AuCu₂GeTe₄ (space group I-42m), biaxially strained by +2% in the (001) plane / r²SCAN / cell volume per atom 27.7 Å3/atom
BiSbTe2Se2 (space group Cm) / GGA-PBEsol (remark: doubtful: the cell's symmetry or starting geometry may have kept it from a lower structure) / distance from selenium to the furthest atom in its first coordination sphere 2.947 Å
CaCuFeP₂ (space group I-4m2) / GGA-PBEsol (remark: not the ground state) / incompressibility 106 GPa
Ba₂HfSTe₂Se (space group Immm) / GGA-PBEsol / E_form -1.69 eV per atom
Ca₃Ga₄Si₂ (space group C2/m) / r²SCAN / E_form -0.57 eV per atom
CeNiMg3Al (space group Cmcm) / HSE (remark: doubtful: it relaxed to a cell whose proportions differ from the given one's by over 8%) / magnetization M 0.30 μB per atom
Zn₄Te₂SSe (space group Cm) / HSE (remark: doubtful: it includes the strain energy of another functional's geometry) / E_form -0.70 eV per atom
K₂CuAgHf₂Se₆ (space group Amm2) / HSE / calculated minimum direct band gap 1.226 eV / median photon energy of the optical transitions 5.258 eV
Zn₂SnSiP₄ (space group I-4) / HSE / E_form -0.32 eV per atom
C10H24P2O4 (space group C2/m) / RS-DDH / calculated minimum direct band gap 7.095 eV
ScAuGa (space group C2/m) / TM (remark: doubtful: it includes the strain energy of another functional's geometry) / E_form -0.70 eV per atom
SrCaMg4O6 (space group C2/m), +1.5% biaxial strain in the (001) plane, other dimensions held / GGA-PBEsol / calculated band gap 3.14 eV
UAsSe (space group I4/mmm) / r²SCAN / isotropic aggregate VS 2.338 km s⁻¹ / θD^el 271.2 K
ScNi₂Zn (space group P4/mmm), fixed TiNi₂Zn cell / PET-OMat-S (machine-learned potential) / incompressibility 175 GPa
I₂Br (space group C2), +1% [100] uniaxial strain, lateral dimensions fixed / evGW0@r2SCAN (remark: doubtful: the step to a band edge, which was taken from another method's bands, may not hold here) / calculated minimum direct band gap 3.084 eV
WMo₂Ni (space group R-3m) / PBEsol+DMFT / maximum long-time d-shell magnetic moment in the paramagnetic phase 0.107 Bohr magnetons / maximum instantaneous local moment of a d shell 1.766 Bohr magnetons / quasiparticle mass enhancement factor m*/mb 1.180